hydroxylated monoclinic HfO2(-111) slab carrying 2.3 terminal OH groups, 2.3 bridging OH groups and 2.3 H2O molecules per square nanometer of surface, surface Hf atom (bonded to 6 O, and to F of the adsorbate; 2.0 Å below the adsorbate-free surface's top heavy atom; one of 2 alike) beside intact adsorbed MoF6, surface coverage 0.76 nm⁻² by r²SCAN ΔSCF on r²SCAN+rVV10 geometries (remark: its lab check passed, but had no case like this; its calibration, in a metal, may not carry over; a bond of the surface opens; less sure for a transition metal in a compound) → Hf 4f7/2 binding energy (referenced to the vacuum level of the adsorbate-free surface, calibrated to one measured line) 21.12 eV